Computed values

- CuGe10MoTe8Se4 (P3m1): r²SCAN+rVV10 (remark: the magnetic order is undecided) net magnetization 0.00 μB/atom
- Cs2Be17NiHf18SnTe17 (C2, monoclinic): r²SCAN+rVV10 net magnetization 0.00 μB/atom
- Na3GaP2 (Ibam): r²SCAN atomic volume 22.6 Å³ per atom
- GaTeBr (Pnnm, orthorhombic): r²SCAN+rVV10 bulk modulus B_0 21 GPa
- ZnSnN2 (P-4m2, tetragonal): HSE06 atomic volume 13.4 Å³ per atom
- B20 CrGe (P213, cubic): PBEsol net magnetization 0.36 μB/atom
- K2Pb2Si2O7 (P-3m1, trigonal): r²SCAN bulk modulus B_0 48 GPa
- Y2Ac3Al3O12 (Ia-3d): r²SCAN bulk modulus B_0 141 GPa